Calculated properties

bare (101) surface of anatase TiO$_{2}$, ordered monolayer of the sulfonic acid C6H6O3S (R-SO3H → RSO3* + H*, R = phenyl, H* on a surface anion), molecular coverage 5.17 nm⁻², 2 per periodic cell / rev-vdW-DF2 (remark: this kind of calculation missed its lab check; such tilts were far too large) / average tail tilt angle from the surface normal 20 deg
bare monoclinic HfO2(001), ordered monolayer of the sulfonic acid C8H18O3S (R-SO3H → RSO3* + H*, R = octyl, H* on a surface anion), 2.53 molecules per nm², 2 per cell / rev-vdW-DF2 (remark: this kind of calculation missed its lab check; such tilts were far too large; includes a rearrangement of the surface) / average tail tilt angle from the surface normal 62.5 deg
hydroxylated α-Al2O3(0001), with 15.3 bridging OH per nm², ordered monolayer of the silanetriol C18H40O3Si (O-H* + R-Si(OH)3 → O-Si(OH)2R* + H2O, R = octadecyl), 3.41 molecules per nm², 2 per cell / rev-vdW-DF2 (remark: this kind of calculation missed its lab check; such tilts were far too large; the silanes aren't cross-linked) / average tail tilt angle from the surface normal 51 deg
(111) face of bare copper, ordered monolayer of the amine C10H6F17N (R-NH2 → RNH2*, R = 1H,1H,2H,2H-perfluorodecyl), molecular coverage 3.64 nm⁻², 2 per periodic cell / rev-vdW-DF2 (remark: this kind of calculation missed its lab check; such tilts were far too large) / average tail tilt angle from the surface normal 26.5 deg
bare Ta(110), ordered monolayer of the thiol C12H26S (R-SH → RS* + ½ H2, R = dodecyl), 5.21 molecules per nm², 2 per cell / rev-vdW-DF2 (remark: this kind of calculation missed its lab check; such tilts were far too large) / average tail tilt angle from the surface normal 26 deg
Si(111) with every atop Si site capped by one H atom, ordered monolayer of the alkene C20H40 (Si-H* + R-CH=CH2 → Si-CH2CH2R*, R = octadecyl), molecular coverage 3.91 nm⁻², 2 per periodic cell / rev-vdW-DF2 (remark: this kind of calculation missed its lab check; such tilts were far too large) / average tail tilt angle from the surface normal 50 deg
(110) face of bare molybdenum, ordered monolayer of the phosphonic acid C11H25O3P (R-PO(OH)2 → RPO3H* + ½ H2, R = undecyl), molecular coverage 4.09 nm⁻², 2 per periodic cell / rev-vdW-DF2 (remark: this kind of calculation missed its lab check; such tilts were far too large) / average tail tilt angle from the surface normal 43 deg
clean ($\bar{1}$11) surface of monoclinic ZrO$_{2}$, ordered monolayer of the thiol C8H18S (R-SH → RS* + H*, R = octyl, H* on a surface anion), molecular coverage 4.51 nm⁻², 2 per periodic cell / rev-vdW-DF2 (remark: this kind of calculation missed its lab check; such tilts were far too large; protons moved, so the layer isn't quite the equation's product) / average tail tilt angle from the surface normal 40.5 deg
bare Ru(0001), ordered monolayer of the thiol C11H24OS (R-SH → RS* + ½ H2, R = 11-hydroxyundecyl), 4.54 molecules per nm², 2 per cell / rev-vdW-DF2 (remark: this kind of calculation missed its lab check; such tilts were far too large) / average tail tilt angle from the surface normal 38.5 deg